Simulation summary

Si, substitutional Cl atom (Cl(Si)), charge 0, spin 1/2, about C1 symmetry, nucleus: Si with 3 Si at 2.30 to 2.31 Å, 4.35 Å from the atom with the most spin / PBEsol on HSE06 geometries (remark: may be spin-contaminated; rough, as it's sensitive to the k-mesh; the isotropic part lacks core polarization) / ²⁹Si isotropic hf coupling (Axx + Ayy + Azz)/3 -50.9 MHz / silicon-29 dipolar hyperfine coupling constant (A∥ − A_iso)/2 -11.5 MHz